crystal  space group  case  theory  remark  result
ordered Sn₀.₂Si₀.₃Ge₀.₅  Cm, monoclinic  In_Sn (site 2 of 2), site fraction 1/6  DFT (LDA)  -  mean density of states in a window of roughly ±0.4 eV centred on EF 0.098 states/eV per atom
LaIr₃B₂  P6/mmm, hexagonal  Ba_La, 25% Ba doping  DFT-r2SCAN  -  mean density of states in a window of roughly ±0.4 eV centred on EF 0.251 states/eV per atom
Sr₂TiNbO₆  P4/mmm, tetragonal  Sn_Ti, site fraction 1/4  DFT (LDA)  -  mean density of states in a window of roughly ±0.4 eV centred on EF 0.218 states/eV per atom
HfNb2VC4  R3m  neutral C vacancy (next to 3 Hf and 3 Nb), 32-atom cell  DFT-PBE  -  mean density of states in a window of roughly ±0.4 eV centred on EF 0.414 states/eV per atom
Co9Pd5  P3m1  -  DFT-PBE  -  mean density of states in a window of roughly ±0.4 eV centred on EF 0.967 states/eV per atom; spin polarisation near the Fermi level -63.74 %; maximum atom-resolved spin moment 1.890 μ_B
MoVS4  P-6m2  -  DFT-PBEsol  -  mean density of states in a window of roughly ±0.4 eV centred on EF 0.348 states/eV per atom; spin polarisation near the Fermi level -12.19 %; maximum atom-resolved spin moment 0.431 μ_B
Hf₃Zr₂Sn  Pmm2, orthorhombic  Sc_Zr (site 3 of 3), site fraction 1/8  r2SCAN+SOC  -  mean density of states in a window of roughly ±0.4 eV centred on EF 0.829 states/eV per atom
SnGe3  P3m1  neutral Ge vacancy (next to 4 Ge), 36-atom cell  DFT-PBE  -  mean density of states in a window of roughly ±0.4 eV centred on EF 0.184 states/eV per atom
Co₂Al₃  C2/m, monoclinic  Fe_Co, 8.33% Fe doping  DFT-PBE  -  mean density of states in a window of roughly ±0.4 eV centred on EF 0.553 states/eV per atom
GeSSe  P-3m1, trigonal  In_Ge (next to 6 Se), 12.5% In doping  r2SCAN+D3(BJ)  -  mean density of states in a window of roughly ±0.4 eV centred on EF 0.194 states/eV per atom
W2GeSi3  Fdd2  Ga substituting for Si (next to 3 Ge, 2 Si and 5 W), 1 in 12  revTPSS  -  mean density of states in a window of roughly ±0.4 eV centred on EF 0.187 states/eV per atom
Ge2Si2C  R3m  -  PBE+D3(BJ)  -  mean density of states in a window of roughly ±0.4 eV centred on EF 0.138 states/eV per atom
NbSnS₄  P-3m1, trigonal  Br_S (next to 3 Nb), site fraction 1/16  PBE+D3(BJ)  -  mean density of states in a window of roughly ±0.4 eV centred on EF 0.312 states/eV per atom
MnCoP  Pnma  -  DFT-PBE  -  mean density of states in a window of roughly ±0.4 eV centred on EF 0.494 states/eV per atom; spin polarisation near the Fermi level -19.77 %; maximum atom-resolved spin moment 2.678 μ_B
BaPd₂PSb  P4mm, tetragonal  -  DFT-PBE  doubtful  mean density of states in a window of roughly ±0.4 eV centred on EF 0.414 states/eV per atom
PbSi₂C₂Sn  Cm, monoclinic  -  DFT-PBE  doubtful  mean density of states in a window of roughly ±0.4 eV centred on EF 0.186 states/eV per atom